Calculated properties

- Mg2CrV3S8 (R-3m, no. 166): r²SCAN formation energy -1.3 eV/atom
- YRh2PdB (P4/mmm, no. 123): r²SCAN formation energy -0.8 eV/atom
- K2ZrTeO6 (Fm-3m, no. 225): r²SCAN formation energy -2.3 eV/atom
- Ti3Pd4Sb4 (Pm): r²SCAN formation energy -0.6 eV/atom
- Ag2CoGaF7 weberite: r2SCAN+U formation energy -2.2 eV/atom
- CaSc4Ni5 (P4/mmm, no. 123): r²SCAN formation energy -0.4 eV/atom
- K2Y2US6 (C2/m, no. 12): r2SCAN+rVV10 formation energy -2.1 eV/atom
- LiHgCl3 (Cmc21, no. 36): r2SCAN+rVV10 formation energy -1.3 eV/atom